Calculated properties

| Compound | Space group | System | expt. | Theory | Remark | Magnetization M [μB/atom] |
|---|---|---|---|---|---|---|
| ZrMoNi₂Ge₄ | P4mm | - | - | DFT (PBEsol) | - | 0.0 |
| Cu₂MnI₄ | I-42m | keeping the Cu₂CoI₄ lattice | - | DFT (r2SCAN) | - | 0.0 |
| PtMn | Pm-3m | - | - | DFT (PBEsol) | not the ground state | 2.2 |
| BaMnWO₆ | P312 | -1% axial strain in the [11-20] direction | - | LAK | - | 0.3 |
| CrRh4 | I4/m | - | - | DFT (PBEsol) | - | 0.3 |
| Cs₂NiF₅ | P4/mmm | - | - | r2SCAN+rVV10 | - | 0.0 |
| FeGa | Pm-3m | - | - | PBEsol+SOC | - | 0.4 |
| TiPd₃Zn₂ | P4/mmm | - | - | DFT (PBEsol) | - | 0.1 |
| γ′-trinickel aluminide | - | +1% axial strain in the [001] direction | unstrained Ni3Al (L12, Pm-3m): saturation moment per atom 0.0575 μB | vdW-DF2 | - | 0.2 |
| CrCu₂Pd | P4/mmm | - | - | vdW-DF-cx | - | 1.0 |
| YCo₂Si₂ | I4/mmm | keeping the YAu₂Si₂ lattice | - | DFT (PBEsol) | - | 0.2 |
| Ti₃Ge | Pm-3n | keeping the Ti₃Sn lattice | - | DFT (LDA) | - | 0.0 |
| Sr₂YFeO₆ | Fm-3m | - | - | DFT (r2SCAN) | not the ground state | 0.3 |
| K₂ScRuO₆ | Amm2 | keeping the K₂TiRuO₆ lattice | - | DFT (r2SCAN) | - | 0.1 |
| Sr2MnTeO6 | I4/m | - | - | r2SCAN+rVV10 | not the ground state | 0.5 |
| SrCaIr2Fe2Sn4 | C222 | - | - | hybrid DFT (HSE06) | not the ground state | 0.7 |
| TiSTe | P-6m2 | at 6 GPa | - | DFT (LDA) | - | 0.0 |
| Zn₃CoN | P4/mmm | - | - | DFT (r2SCAN) | - | 0.2 |
| CoPdAgIn | Pmmm | +4.5% shear strain between [001] and [010] | - | HISS | - | 0.5 |
| 1T-vanadium diselenide | - | ε_biax = +1.6% in the (0001) plane, all other strains zero | - | SCAN | - | 0.3 |
| Mg₃Mn₃Se₄Te₂ | P3m1 | keeping the Mg₃Zn₃Se₄Te₂ lattice | - | r2SCAN+rVV10 | - | 1.2 |
| Fe₃Pt₆MnNi₂ | C2/m | - | - | MS0 | not the ground state | 1.5 |
| AuNiO2 | R-3m | - | - | DFT (r2SCAN) | - | 0.3 |
| SmRh₃C | Pm-3m | - | - | PBEsol+SOC | - | 1.0 |
| TiFe₂Sn | Fm-3m | keeping the TiRu₂Sn lattice | - | rSCAN | doubtful | 0.9 |
| hexagonal Mn₃Ge | P6₃/mmc | (0001) in-plane biaxial strain of +2.4% | unstrained Mn3Ge (D0_22, I4/mmm): saturation moment per atom 0.23 μB (298 K, composition Mn3.4Ge) | DFT (PBEsol) | - | 1.1 |
| CsCl-type RhMn | - | keeping the RhGa lattice | - | MS2 | - | 2.0 |
| VFeIrNi | P-1 | - | - | DFT (PBEsol) | doubtful | 0.4 |
| RbCrS₂ | R3m | (10-10) in-plane biaxial strain of -2% | - | revTPSS | - | 0.8 |
| LiRuF6 | P312 | +3% biaxial strain in the (11-20) plane | - | PBEsol+SOC | - | 0.4 |
| MnHgCl₂ | C2/m | - | - | WC | - | 0.0 |
| Zr₂FeAl₃ | R-3m | - | - | hybrid DFT (HSE06) | - | 0.4 |